Computed values

TiSi2O6 (C222) was studied in PBE, where its atomic volume equals 15.9 A^3/atom. Within PW91, hafnium orthosilicate (Cmmm) (on the lattice of TiSiO4) is found to have a calculated band gap E<sub>g</sub> of 1.81 eV. Measurements on unstrained HfSiO4 (amorphous) find a band gap of 6.0 eV.